[HSE06 on r2SCAN geometries] MgZnO2 (Pmc21) with Sb on 6.25% of the Mg sites (1.3×10²¹ cm⁻³), ordered alloy, periodic array of neutral dopants, at the undoped r2SCAN lattice, site symmetry m, no spin-orbit coupling (remark: not checked against measurements; another form is close in energy, and other methods may prefer it; the valence band edge is ill-defined): calculated mean energy of the second-lowest impurity band in the gap relative to the VBM = 0.94 eV, calculated bottom of impurity band 2 in the band gap, counted from lowest, above the valence-band edge = 0.84 eV, calculated top of the second-lowest impurity band in the band gap, measured from the valence band maximum = 0.96 eV, occupation of the second-lowest in-gap impurity band = 100 %, Sb-projected weight of the second-lowest impurity band within the bandgap = 28 %, antimony-neighbour weight of the 2nd-lowest impurity band in the gap = 55 %
[HSE06 on r2SCAN geometries] 4H polytype of SiC (P6₃mc) with titanium substituted for 6.25% of its carbon atoms (3.0×10²¹ dopants per cm³), neutral dopant in a periodic supercell, quasi-cubic site with 4 Si neighbors, undoped r2SCAN lattice parameters, Cs site symmetry, without SOC (remark: not checked against measurements; the structure may be peculiar to so small a cell): calculated mean energy of the second-lowest impurity band in the gap relative to the VBM = 1.74 eV, calculated bottom of impurity band 2 in the band gap, counted from lowest, above the valence-band edge = 1.65 eV, calculated top of the second-lowest impurity band in the band gap, measured from the valence band maximum = 2.06 eV, occupation of the second-lowest in-gap impurity band = 100 %, Ti-projected weight of the second-lowest impurity band within the bandgap = 47 %, titanium-neighbour weight of the 2nd-lowest impurity band in the gap = 24 %
[TASK on r2SCAN geometries] C2/m β-Ga₂O₃ with 8.33% P-for-Ga substitution (3.2×10²¹ dopants per cm³), neutral impurity under periodic boundary conditions, site surrounded by 4 O, site-symmetry group m (Cs), cell held at the undoped r2SCAN lattice, without spin-orbit coupling (remark: not checked against measurements; another form is close in energy, and other methods may prefer it): calculated mean energy of the second-lowest impurity band in the gap relative to the VBM = 2.10 eV, calculated bottom of impurity band 2 in the band gap, counted from lowest, above the valence-band edge = 1.80 eV, calculated top of the second-lowest impurity band in the band gap, measured from the valence band maximum = 2.29 eV, occupation of the second-lowest in-gap impurity band = 100 %, P-projected weight of the second-lowest impurity band within the bandgap = 33 %, phosphorus-neighbour weight of the 2nd-lowest impurity band in the gap = 26 %